Calculated properties

Compound, Symmetry, System, Theory, Theoretical band gap [eV]
Mg2TiGeO6, C2/m, on the lattice of Mg2SnGeO6, HSE06, 3.96